DFT-r2SCAN gives W_i in bixbyite indium oxide (Ia-3, No. 206) (remark: the spin is unsure; a lower state may be missing; this charge state isn't settled) a local magnetic moment on the W atom in charge state +5, within its PAW sphere of 0.61 μ_B.
r²SCAN+rVV10 gives a single Ru adatom on W(110) under 1.5% of biaxial tension a distance to the closest W atom at the energetically most favorable site of 2.40 Å, a height above the topmost atom of the clean surface at the most stable adsorption site of 1.77 Å, a Bader charge in the most favourable adsorption site of -0.66 e and an adatom local spin magnetic moment, magnitude, by Hirshfeld analysis at the energetically most favourable site of 0.00 μ_B.